- amorphous Al2O3 with 7.2 F per nm², Mg atom (bonded to 6 C, and to 2 F of the surface) of intact adsorbed MgCp2, coverage 0.90 per nm²: PBEsol ΔSCF on r²SCAN+rVV10 geometries (remark: its lab check passed, but had no case like this; one small patch, and a learned potential made the glass; the surface is metastable, as it has a lower form; partly dissociated, with a bond stretched by over 18%; its calibration, in a metal, may not carry over; a bond of the surface opens) Mg 2p3/2 core-level binding energy (CLBE, from the surface's pre-adsorption vacuum level, aligned to one measured peak) 57.29 eV
- bare Co(0001), Mg atom (bonded to 3 C, and to 3 Co of the surface) of intact adsorbed MgCp2, coverage 1.19 per nm²: PBEsol ΔSCF on r²SCAN+rVV10 geometries (remark: its lab check passed, but had no case like this; partly dissociated, with a bond stretched by over 18%; its calibration, in a metal, may not carry over; at best metastable, as a reacted form is lower) BE(Mg 2p3/2) relative to the Fermi edge with single-line experimental calibration 49.93 eV
- bare MgO(100), surface Mg atom (bonded to 5 O, and to F of the adsorbate; level with the adsorbate-free surface's top heavy atom) beside intact adsorbed hexafluoroacetylacetone (enol), coverage 0.71 per nm²: PBEsol ΔSCF on r²SCAN+rVV10 geometries (remark: its lab check passed, but had no case like this; its calibration, in a metal, may not carry over; at best metastable, as a reacted form is lower; a bond of the surface opens) Mg 2p3/2 core-level binding energy (CLBE, from the surface's pre-adsorption vacuum level, aligned to one measured peak) 53.99 eV